Q: What does r2SCAN+rVV10 with spin–orbit coupling give for Ti adatom on free-standing monolayer SnO (remark: the electrons may not be bound; the same atoms are lower as another defect; an unsure charge correction; such values missed their lab check)?
A: The charge-state transition level (2-/0) referenced to the VBM is 3.92 eV, the charge-state transition level (2-/0) under the CBM is -0.51 eV and the (0/-2) transition level referenced to vacuum is -1.94 eV.

Q: What does G0W0@r2SCAN + r2SCAN relaxation energies give for the point defect C<sub>i</sub> in YAl<sub>3</sub>N<sub>4</sub> (#8) (ordered alloy) (remark: a lower state may be missing; the host's gap may be too narrow; not converged with the cell's size; not checked against measurements)?
A: The charge-state transition level (+/2+) referenced to the VBM is 1.98 eV and the charge-state transition level (2-/-) referenced to the VBM is 3.15 eV.

Task: estimate the HSE06 result for the point defect Fe<sub>Ti</sub> in anatase (titanium dioxide) (remark: less sure for a partly filled d or f shell; a charge may not be stable; the host's gap is unsure; this method missed its lab check).
Answer: charge-state transition level (+/2+) referenced to the VBM 0.80 eV, charge-state transition level (+/2+) under the CBM 2.88 eV, charge-state transition level (0/+) referenced to the VBM 0.94 eV, charge-state transition level (0/+) under the CBM 2.75 eV, charge-state transition level (-/0) referenced to the VBM 1.09 eV and charge-state transition level (-/0) under the CBM 2.59 eV

Q: What does r2SCAN with HSE06 band edges give for the point defect B<sub>i</sub> in zinc-blende cadmium sulfide (remark: a lower state may be missing; an unsure finite-size correction)?
A: The charge-state transition level (+/3+) referenced to the VBM is 1.46 eV and the charge-state transition level (+/3+) under the CBM is 0.65 eV.

Task: estimate the r2SCAN+rVV10 with HSE06 band edges result for interstitial Al in 3R-MoS2 (R3m) (remark: a charge may not be stable; a lower state may be missing; an unsure finite-size correction).
Answer: charge-state transition level (2+/3+) referenced to the VBM 0.19 eV and charge-state transition level (2+/3+) under the CBM 1.24 eV

Task: estimate the r2SCAN+rVV10 with spin–orbit coupling result for an adatom of Cl on free-standing monolayer GaSe (remark: such values missed their lab check).
Answer: charge-state transition level (0/+) referenced to the VBM 1.08 eV, charge-state transition level (0/+) under the CBM 1.49 eV, (+1/0) transition level referenced to vacuum -4.97 eV, charge-state transition level (-/0) referenced to the VBM 1.37 eV, charge-state transition level (-/0) under the CBM 1.20 eV and (0/-1) transition level referenced to vacuum -4.69 eV

Q: What does r²SCAN give for C on As's site next to interstitial H in cubic BAs (F-43m) (in its lowest form at each charge) (remark: not checked against measurements)?
A: The charge-state transition level (-/0) referenced to the VBM is 0.84 eV, the pressure dependence of the (0/-1) level above E<sub>V</sub>, d(E<sub>T</sub> − E<sub>V</sub>)/dP is 9 meV/GPa and the d(E<sub>C</sub> − E<sub>T</sub>)/dp, 0/-1 level is -16 meV/GPa.

Task: estimate the DD-r2SCAN result for the Li<sub>Zn</sub>–v<sub>Zn</sub> pair in zinc oxide (lowest-energy configuration for each charge state) (remark: not checked against measurements).
Answer: charge-state transition level (2-/-) referenced to the VBM 1.60 eV, pressure dependence of the (-1/-2) level above E<sub>V</sub>, d(E<sub>T</sub> − E<sub>V</sub>)/dP -8 meV/GPa and d(E<sub>C</sub> − E<sub>T</sub>)/dp, -1/-2 level 23 meV/GPa

Q: What does r2SCAN+rVV10 on r2SCAN geometries give for interstitially incorporated Ru in amorphous Ga<sub>2</sub>O<sub>3</sub> (ensemble mean over amorphous models, lowest-energy site in each) (remark: not checked against measurements; a learned potential made the glass; an electronic state is unsure; charge or spin leaves the guest in some cells)?
A: The charge-state transition level (+/2+) referenced to the VBM is 1.93 eV.

Task: estimate the r2SCAN+rVV10 with spin–orbit coupling result for a vacancy of W in free-standing monolayer WSe2 (2H) under 2% biaxial tension (remark: such values missed their lab check).
Answer: charge-state transition level (2-/-) referenced to the VBM 1.52 eV, charge-state transition level (2-/-) under the CBM -0.36 eV and (-1/-2) transition level referenced to vacuum -3.64 eV

Q: What does HISS give for Pd on Hf's site in monoclinic HfO2 (P21/c) (net spin 1 μB at charge -1 and 0 μB at charge -2, in a metastable form at charge -2) (remark: a lower electronic state was found; this method missed its lab check)?
A: The charge-state transition level (2-/-) referenced to the VBM is 3.81 eV and the charge-state transition level (2-/-) under the CBM is 2.76 eV.

Q: What does r²SCAN give for the point defect Mn<sub>Ge</sub> in germanium (lowest-energy configuration for each charge state)?
A: The charge-state transition level (-/0) referenced to the VBM is 0.12 eV, the pressure dependence of the (0/-1) level above E<sub>V</sub>, d(E<sub>T</sub> − E<sub>V</sub>)/dP is 7 meV/GPa and the d(E<sub>C</sub> − E<sub>T</sub>)/dp, 0/-1 level is 39 meV/GPa.
Experimentally, Ge (Fd-3m) has a defect level above the valence band of 0.16 eV (for Mn, deep acceptor).

Task: estimate the G0W0@r2SCAN + r2SCAN relaxation energies result for the point defect Ba<sub>Si</sub> in zinc-blende GeSi (remark: not converged with the cell's size; not checked against measurements).
Answer: charge-state transition level (-/0) referenced to the VBM 0.87 eV

Q: What does r2SCAN+rVV10 give for F_Se defect in a free-standing 1T-PtSe<sub>2</sub> monolayer (remark: such values missed their lab check)?
A: The charge-state transition level (0/+) referenced to the VBM is 0.58 eV, the charge-state transition level (0/+) under the CBM is 0.99 eV, the (+1/0) transition level referenced to vacuum is -5.37 eV, the charge-state transition level (-/0) referenced to the VBM is 1.56 eV, the charge-state transition level (-/0) under the CBM is 0.02 eV and the (0/-1) transition level referenced to vacuum is -4.39 eV.

Q: What does HSE06 give for C replacing one Se atom in isolated 1L puckered SnSe (remark: an unsure charge correction; such values missed their lab check)?
A: The charge-state transition level (2-/0) referenced to the VBM is 0.93 eV, the charge-state transition level (2-/0) under the CBM is 0.67 eV and the (0/-2) transition level referenced to vacuum is -3.84 eV.

Task: estimate the HSE06 result for S on O's site in rhombohedral YOF (R-3m) (remark: a charge may not be stable; the carriers may be the host's own; the host's gap may be too narrow).
Answer: charge-state transition level (-/0) referenced to the VBM 6.05 eV, charge-state transition level (-/0) under the CBM 0.57 eV, charge-state transition level (2-/-) referenced to the VBM 6.18 eV, charge-state transition level (2-/-) under the CBM 0.45 eV, charge-state transition level (3-/2-) referenced to the VBM 6.45 eV and charge-state transition level (3-/2-) under the CBM 0.18 eV

Q: What does HSE06 give for O on C's site in B4C (Cm) (on the 2a site with 4 B neighbours at a mean 1.56 Å) (remark: the host's gap may be too narrow)?
A: The charge-state transition level (0/2+) referenced to the VBM is 0.40 eV and the charge-state transition level (0/2+) under the CBM is 3.39 eV.

Q: What does r²SCAN give for N-doped amorphous In-Zn-O (one N_O, In:Zn = 1:3) (original O-site coordination: 1 Zn + 3 In at 2.02, 2.11, 2.11 and 2.45 Å, respectively) (remark: a learned potential made the glass; not checked against measurements, and a related check on crystals missed; one site in one model)?
A: The charge-state transition level (-/+) referenced to the VBM is 0.63 eV.

Q: What does r2SCAN+rVV10 give for substitutional Ge on the Mo site in freestanding 2H-MoSe<sub>2</sub> monolayer (remark: such values missed their lab check)?
A: The charge-state transition level (2-/-) referenced to the VBM is 1.66 eV, the charge-state transition level (2-/-) under the CBM is -0.09 eV and the (-1/-2) transition level referenced to vacuum is -3.92 eV.

Q: What does DD-r2SCAN give for Sb on Si's site in beta-Si3N4 (P63/m) (in its lowest form at each charge) (remark: not checked against measurements)?
A: The charge-state transition level (-/+) referenced to the VBM is 3.48 eV, the pressure dependence of the (+1/-1) level above E<sub>V</sub>, d(E<sub>T</sub> − E<sub>V</sub>)/dP is -2 meV/GPa and the d(E<sub>C</sub> − E<sub>T</sub>)/dp, +1/-1 level is 16 meV/GPa.

Q: What does DD-RSH-CAM + a hydrogenic model with r2SCAN's band mass give for the point defect Ag<sub>i</sub> in 3C-silicon carbide (remark: a lower state may be missing; less sure for a partly filled d or f shell; this method missed its lab check)?
A: The charge-state transition level (0/+) referenced to the VBM is 2.40 eV and the charge-state transition level (0/+) under the CBM is 0.04 eV.

Task: estimate the DD-RSH-CAM + a hydrogenic model with r2SCAN's band mass result for interstitial B in rutile GeO2 (P42/mnm) (remark: a lower state may be missing; the host's gap may be too wide; this method missed its lab check).
Answer: charge-state transition level (0/+) referenced to the VBM 5.21 eV and charge-state transition level (0/+) under the CBM 0.02 eV

Task: estimate the r2SCAN with HSE06 band edges result for the point defect As<sub>Ga</sub> in beta-gallium oxide (#12) (4i Wyckoff site, 6 O neighbours, mean distance 2.00 Å) (remark: the host's gap may be too narrow).
Answer: charge-state transition level (0/2+) referenced to the VBM 2.87 eV and charge-state transition level (0/2+) under the CBM 1.33 eV

Task: estimate the r²SCAN result for sp²-bonded amorphous BN with a single Sn interstitial (ensemble mean over amorphous models, lowest-energy site in each) (remark: not checked against measurements; the glass is a bond-switching model; charge or spin leaves the guest in some cells).
Answer: charge-state transition level (+/2+) referenced to the VBM 1.15 eV

Task: estimate the HISS result for the point defect Sb<sub>C</sub> in diamond (carbon) (spin magnetic moments of 0 and 1 μB in charge states +1 and 0, respectively) (remark: this method missed its lab check).
Answer: charge-state transition level (0/+) referenced to the VBM 5.81 eV and charge-state transition level (0/+) under the CBM 0.21 eV

Q: What does HSE06 give for Na on Si's site in GeSi3 (P-4m2) (an ordered alloy, on the 2g site with 2 Si + 2 Ge neighbours at a mean 2.38 Å) (remark: this method missed its lab check)?
A: The charge-state transition level (0/+) referenced to the VBM is 0.23 eV and the charge-state transition level (0/+) under the CBM is 0.70 eV.

Task: estimate the r2SCAN with HSE06 band edges result for the point defect Ga<sub>Zr</sub> in polar orthorhombic zirconia (remark: may be too deep; the host's gap may be too narrow; the carriers probably lie mostly on the host's atoms; this method missed its lab check).
Answer: charge-state transition level (-/+) referenced to the VBM 1.09 eV and charge-state transition level (-/+) under the CBM 4.41 eV

Task: estimate the DD-RSH-CAM result for the point defect N<sub>O</sub> in HZO (#4) (ordered alloy structure, 2a position with a local environment of 2 Zr, 1 Hf and 1 O, site–neighbour distances averaging 2.21 Å) (remark: a charge may not be stable; this method missed its lab check).
Answer: charge-state transition level (2+/3+) referenced to the VBM 2.32 eV, charge-state transition level (2+/3+) under the CBM 4.42 eV, charge-state transition level (+/2+) referenced to the VBM 2.48 eV, charge-state transition level (+/2+) under the CBM 4.27 eV, charge-state transition level (0/+) referenced to the VBM 2.56 eV and charge-state transition level (0/+) under the CBM 4.18 eV

Q: What does r2SCAN with HSE06 band edges + a hydrogenic model with r2SCAN's band mass give for the point defect Li<sub>i</sub> in silicon (remark: a lower state may be missing)?
A: The charge-state transition level (0/+) referenced to the VBM is 1.11 eV and the charge-state transition level (0/+) under the CBM is 0.03 eV.
In the lab, Si (Fd-3m) shows a defect level below the conduction band of 0.034 eV (for Li, donor, interstitial) and a defect level below the conduction band of 0.03 eV (single crystal, for Li, donor, interstitial).

Task: estimate the DD-RSH-CAM + a hydrogenic model with r2SCAN's band mass result for the point defect F<sub>N</sub> in indium nitride (remark: an unsure finite-size correction; this method missed its lab check).
Answer: charge-state transition level (+/2+) referenced to the VBM 0.66 eV, charge-state transition level (+/2+) under the CBM 0.02 eV, charge-state transition level (0/+) referenced to the VBM 0.68 eV and charge-state transition level (0/+) under the CBM 0.00 eV

Q: What does DD-PBE0 on r2SCAN geometries give for interstitially incorporated Ni in amorphous CaMgSi<sub>2</sub>O<sub>6</sub> (ensemble mean over amorphous models, lowest-energy site in each) (remark: not checked against measurements; a learned potential made the glass)?
A: The charge-state transition level (+/2+) referenced to the VBM is 4.62 eV and the charge-state transition level (-/+) referenced to the VBM is 5.89 eV.

Q: What does r2SCAN with HSE06 band edges give for Fe on Al's site in α-AlF3 (R-3c) (remark: less sure for a partly filled d or f shell; the host's gap may be too narrow; this method missed its lab check)?
A: The charge-state transition level (-/0) referenced to the VBM is 6.83 eV and the charge-state transition level (-/0) under the CBM is 3.68 eV.